Simulation summary

r2SCAN meta-GGA gives Hg substituting for Bi in Bi4Si3O12 (space group I-43d) (1 in 8) a net spin magnetization integrated over the cell of 1 μ_B and a largest atomic spin magnetic moment of 0.073 μ_B. r²SCAN+D3(BJ) predicts that TaHf2SSe5 (space group Cm, #8) has a mean interlayer distance of 6.177 Å. r²SCAN+rVV10 gives Co substituting for V in Nb4VC2N3 (space group P3m1) (1 in 4) a D(E) averaged from about 0.4 eV below to about 0.4 eV above E_F of 0.372 states/eV per atom, a spin polarization around the Fermi energy of 1.44 % and a largest atomic spin magnetic moment of 1.807 μ_B. mBJ predicts that ZnMg3C4N8 (space group R-3m, #166) (remark: doubtful) has a harmonic mean of the directional hole effective masses of 1.076 m_e. DFT (PBEsol) gives a (10-10)-oriented surface of Ca-Pt-Ag compound Ca4Pt3Ag (space group R-3m, #166) (7.1 Å film) an E_vac − E_F of 3.1 eV. PET-OMat-S (machine-learned potential) gives a (001)-oriented surface of lanthanum nickel germanide (LaNiGe2) (space group Pnma, #62) (10.5 Å film) a γ_surf of 1.0 J/m^2. DFT-LDA gives SnGe4S2Te3(11-20) (space group R3m, #160) (8.1 Å film) (remark: doubtful: it includes the strain energy of another functional's geometry) a γ_surf of 0.5 J/m^2. AM05 gives a neutral copper vacancy in Ca-Mg-Cu compound CaMg2Cu4 (space group I4/mmm, #139) (28-atom cell, from the pure elements) (remark: doubtful: it includes the strain energy of another functional's geometry) a formation energy E_f of 0.7 eV.